When the aqueous cleavage of the Ga-O bond of Ga(OH)2(H2O)-OIn(OH)2(H2O) (a cluster model of an oxide of In, Ga, Zn or Sn, such as IGZO or ITO) by oxalic acid (with 3 extra explicit water molecules and 1 M etchant, route where the new group first attaches to the metal) is calculated with ωB97M-V/C-PCM//B3LYP-D4 (remark: this method missed its lab check; includes the metal's uptake of water; the metal may hold too few waters; forms with a further bridge, which can be much lower, were left out), the Gibbs energy of the reactant complex relative to the separated reactants (25 °C) is -22.9 kJ/mol, the Gibbs energy of the first transition state relative to the separated reactants (Ga-O forms, 25 °C) is -39.9 kJ/mol, the Gibbs energy of the intermediate relative to the separated reactants (with the bond whole and a new group other than water on the metal, 25 °C) is -75.9 kJ/mol, the Gibbs energy of the second transition state relative to the separated reactants (Ga-O breaks, 25 °C) is -25.8 kJ/mol and the Gibbs energy of the product complex relative to the separated reactants (25 °C) is -30.9 kJ/mol.